Computed values

ScCu3O6 (C2/m, no. 12) / r²SCAN / mass that the first step takes up as Mg: 3.7 %
MgNi2O3 (Immm) / r2SCAN+rVV10 / mass that the first step takes up as Mg: 16.0 %
La8GeP5 (I-4, no. 82) / r²SCAN / mass that the first step takes up as Mg: 1.3 %
Ni2MgSbO6 (R3, no. 146) / r2SCAN+rVV10 / mass that the first step takes up as Mg: 3.4 %
SnGa2MgN4 (Pmn21, no. 31) / r2SCAN+rVV10 / mass that the first step takes up as Mg: 14.4 %
Ni2MgBiO6 (R3, no. 146) / r2SCAN+rVV10 / mass that the first step takes up as Mg: 2.7 %